monoclinic Sc2ZnSnN4 in Pm was studied in mBEEF (remark: doubtful), where its directionally averaged hole effective mass (harmonic mean) equals 1.647 mₑ.
Within PBEsol, cubic Mn3As in Pm-3n is found to have a net magnetization of 0.8 Bohr magnetons per atom.
tetragonal Y2Zn2Pb in P4/mbm was studied in PBEsol, where its volume equals 22 Å^3/atom.
Within r2SCAN+D3(BJ), trigonal Nb2SSeTe2 in P3m1 is found to have an E_form of -0.8 eV per atom.
Ag2HgSnSe4 in Pmn21 (+2% uniaxial strain along [010]) was studied in r²SCAN, where its longest Ag bond length in the first coordination shell equals 2.688 Å and its ⟨ε⊥⟩ equals -0.734 %.
Within r²SCAN, tetragonal Hf4MoWPb2 in P4/mmm (+1% biaxial strain in the (100) plane) is found to have a density of states N(E) averaged over approximately EF ± 0.2 eV of 0.450 states/eV per atom and a mean in-plane normal stress in the tension-positive convention of 1.552 GPa.
Within PBE0, rhombohedral Pb4SSe2Te in R3m is found to have a calculated Eg (direct) of 1.476 eV.
Within TPSSh, monoclinic Ag2Cu2AlInGa2Se4Te4 in C2 is found to have a calculated Eg (direct) of 0.995 eV.